Calculated properties

Compound & Space group & System & Method & Remark & Surface formation energy [J m-2] & experimental value \\
\hline
O$_{4}$TiZr & Pc, #7 & (010)-oriented surface, 5.0 Å thin film & SevenNet-0 (machine-learned potential) & - & 0.63 & - \\
ZB AsGa & - & (110)-oriented surface, 6.0 Å thin film & r2SCAN & doubtful: it includes the strain energy of another functional's geometry & 0.76 & surface energy = 0.87 J/m² ((110) face, fracture energy, fracture experiments) \\